formula  space group  system  functional  remark  A_iso(²⁹Si) [MHz]  silicon-29 dipolar hyperfine coupling constant (A∥ − A_iso)/2 [MHz]
beta-trisilicon tetranitride  P6₃/m  silver-on-silicon substitution (Ag_Si), charge 0, spin 3/2, about Cs symmetry, nucleus: Si with 4 N at 1.72 to 1.73 Å, 1.73 Å from the atom with the most spin, the lower in axial coupling's size of 2 such  r²SCAN on HSE06 geometries  the isotropic part lacks core polarization  7.53  -0.35
diamond cubic Si  Fd-3m  interstitial Rh, charge +1, spin 1, about Td symmetry, nucleus: Si with 4 Si at 2.35 Å, 4.75 Å from the atom with the most spin, mean of 4 alike  r²SCAN on HSE06 geometries  the isotropic part lacks core polarization  0.87  -0.04
3C-carborundum  -  gold-on-silicon substitution (Au_Si), 3C polytype, charge 0, spin 3/2, about Td symmetry, nucleus: Si with 4 C at 1.89 Å, 5.34 Å from the atom with the most spin, mean of 12 alike  r²SCAN on HSE06 geometries  the isotropic part lacks core polarization  0.48  -0.04
zinc-blende SiGe  F-43m  interstitial W, an ordered alloy, charge +1, spin 1/2, about C3v symmetry, nucleus: Si with 4 Ge at 2.40 to 2.41 Å, 6.04 Å from the atom with the most spin, mean of 3 alike  PBEsol on HSE06 geometries  sensitive to the k-mesh; the isotropic part lacks core polarization  -4.08  -1.20